First-principles data

r²SCAN molecular dynamics predicts that the recoil ejection of O from the surface of bare α-MoO3(010) (kick along the outward normal to the O atom, which has 2 O-Mo bonds to the surface and lies 1.95 Å below the highest atom, 1.29 nm² cell at 0 K, one trajectory after a recoil of 10.34 eV) has an outward normal displacement of O at t = 4.88 fs of 0.54 Å, an outward normal displacement of O at t = 10.13 fs of 1.07 Å, an outward normal displacement of O at t = 15.29 fs of 1.51 Å, an outward normal displacement of O at t = 22.89 fs of 2.04 Å, an outward normal displacement of O at t = 32.34 fs of 2.57 Å and an outward normal displacement of O at t = 44.76 fs of 3.08 Å.
r²SCAN molecular dynamics predicts that the recoil ejection of O from the surface of clean Al(110) surface after addition of 17.8 O/nm² (T = 0 K, cell area A = 0.90 nm², E_recoil = 10.77 eV, outward and ⊥ surface, outermost O bound to 2 substrate Al atoms, single trajectory) has an outward normal displacement of O at t = 4.84 fs of 0.54 Å, an outward normal displacement of O at t = 10.46 fs of 1.07 Å, an outward normal displacement of O at t = 16.51 fs of 1.50 Å, an outward normal displacement of O at t = 26.49 fs of 2.02 Å, an outward normal displacement of O at t = 39.3 fs of 2.55 Å and an outward normal displacement of O at t = 55.28 fs of 3.06 Å.
r²SCAN molecular dynamics predicts that the recoil ejection of O from the surface of surface obtained by adding 11.2 O atoms per nm² to the bare (100) face of TiN (T = 0 K, cell area A = 0.71 nm², E_recoil = 10.04 eV, outward and ⊥ surface, outermost O bound to 2 substrate Ti atoms, single trajectory) has an outward normal displacement of O at t = 5.01 fs of 0.54 Å, an outward normal displacement of O at t = 10.73 fs of 1.07 Å, an outward normal displacement of O at t = 16.65 fs of 1.50 Å, an outward normal displacement of O at t = 25.47 fs of 2.02 Å, an outward normal displacement of O at t = 36.48 fs of 2.53 Å and an outward normal displacement of O at t = 49.93 fs of 3.01 Å.